DFT results

1. gas-phase reaction [AgMe]2 → 2 AgMe: a collision-limit estimate on CCSD(T)//PBE0-D3(BJ) (remark: not checked against measurements) upper limit of log10 k∞ (k∞ in s⁻¹) at 200 °C 7.0, upper limit of log10 k∞ (k∞ in s⁻¹) at 300 °C 8.5, upper limit of log10 k∞ (k∞ in s⁻¹) at 400 °C 9.6
2. gas-phase reaction Cr(CO)5(NH3) → Cr(CO)4(NH3) + CO: a collision-limit estimate on ωB97M(2)//PBE0-D3(BJ) (remark: not checked against measurements) upper limit of log10 k∞ (k∞ in s⁻¹) at 200 °C 1.8, upper limit of log10 k∞ (k∞ in s⁻¹) at 300 °C 4.8, upper limit of log10 k∞ (k∞ in s⁻¹) at 400 °C 6.9
3. gas-phase reaction IrCp(CO)(PEt3) → IrCp(CO) + PEt3: a collision-limit estimate on PBE0-D3(BJ) (remark: not checked against measurements; a ground state's spin is unsure) upper limit of log10 k∞ (k∞ in s⁻¹) at 200 °C -14.4, upper limit of log10 k∞ (k∞ in s⁻¹) at 300 °C -8.3, upper limit of log10 k∞ (k∞ in s⁻¹) at 400 °C -4.0
4. gas-phase reaction SnCl4(NHMe2) → SnCl4 + HNMe2: a collision-limit estimate on ωB97M-V//PBE0-D3(BJ) (remark: not checked against measurements) upper limit of log10 k∞ (k∞ in s⁻¹) at 200 °C 9.4, upper limit of log10 k∞ (k∞ in s⁻¹) at 300 °C 10.9, upper limit of log10 k∞ (k∞ in s⁻¹) at 400 °C 11.9
5. gas-phase reaction Si(NHtBu)(OMe)3 → Si(OMe)3 + NHtBu: a collision-limit estimate on CCSD(T)//PBE0-D3(BJ) (remark: not checked against measurements) upper limit of log10 k∞ (k∞ in s⁻¹) at 200 °C -30.4, upper limit of log10 k∞ (k∞ in s⁻¹) at 300 °C -21.5, upper limit of log10 k∞ (k∞ in s⁻¹) at 400 °C -15.2
6. gas-phase reaction GaBr3(NH3) → GaBr3 + NH3: a collision-limit estimate on ωB97M(2)//PBE0-D3(BJ) (remark: not checked against measurements) upper limit of log10 k∞ (k∞ in s⁻¹) at 200 °C 3.8, upper limit of log10 k∞ (k∞ in s⁻¹) at 300 °C 6.1, upper limit of log10 k∞ (k∞ in s⁻¹) at 400 °C 7.7
7. gas-phase reaction ZnMe(O2CH) → ZnMe + O2CH: a collision-limit estimate on r2SCAN-D4//PBE0-D3(BJ) (remark: not checked against measurements) upper limit of log10 k∞ (k∞ in s⁻¹) at 200 °C -26.7, upper limit of log10 k∞ (k∞ in s⁻¹) at 300 °C -18.9, upper limit of log10 k∞ (k∞ in s⁻¹) at 400 °C -13.3
8. the gas-phase reaction AsH2Me → AsH2 + Me: a collision-limit estimate on PBE0-D3(BJ) (remark: not checked against measurements) upper limit of log10 k∞ (k∞ in s⁻¹) at 200 °C -10.9, upper limit of log10 k∞ (k∞ in s⁻¹) at 300 °C -5.9, upper limit of log10 k∞ (k∞ in s⁻¹) at 400 °C -2.4